DFT results

Formula; Symmetry; Case; Method; Remark; Result; experimental value
OsSnTe; Pmn21; -; GW (G0W0@PBE); -; calculated min. direct gap 1.124 eV; -
tetragonal BaZrO2Se; P4/mmm; under 5 GPa; DFT (PBEsol); -; ΔV/V -4.291 %; -
B3 aluminum phosphide; -; (110)-plane biaxial strain: -2.4%; GFN1-xTB (tight binding); without LO-TO splitting; maximum zone-center phonon frequency (no LO-TO splitting) 400 cm^-1; unstrained AlP (zincblende, F-43m): zone-centre TO phonon = 439.4 cm⁻¹ (single crystal)
hexagonal ordered InSe0.5S0.5; P-6m2; -; PBE+D3(BJ); -; "average nearest-neighbour interatomic distance 2.592 Å; a-axis lattice constant 3.950 Å; average In-site bond length (4 nearest neighbors) 2.640 Å"; -
Hf2ZrS6; -; sheet; DFT (PBE); -; electron affinity χ 5.18 eV; -
cubic scandium manganese selenide Sc2MnSe4; Fd-3m; -1.5% [001] uniaxial strain; DFT (PBEsol); -; volume 23.5 A^3/atom; -
orthorhombic platinum silicide; -; -; SCAN; -; DOS near E_F (about ±0.2 eV) 0.221 states/eV per atom; -
cubic manganese cobalt silicide MnCoSi; F-43m; -; DFT (PBEsol); -; E_f -0.11 eV/atom; -
Sn2Si6C5Ge3; P3m1; +3% shear strain between [1-100] and [0001]; rev-vdW-DF2; -; "average nearest-neighbour interatomic distance 2.064 Å; shortest bond length from Si to its first coordination sphere 1.900 Å; longest Si bond length in the first coordination shell 2.437 Å"; -
triclinic ordered Sn0.25Si0.25Ge0.5O2; P-1; -; DFT (PBE); -; calculated electronic band gap 1.47 eV; -
monoclinic Hf2Ti2CN3; Cm; -; DFT (PBE); -; volume 10.9 A^3/atom; -
GeSiO4; C2221; +2.4% shear strain between [010] and [100]; DFT (PBE); -; electron band mass 0.54 m0; -